First-principles data

Cu16Cd7GaO32 [#82]
functional: r2SCAN+U
formation energy from the elements: -0.86 eV/atom

La3Pd4Zn4 [#71]
functional: r2SCAN+rVV10
formation energy from the elements: -0.71 eV/atom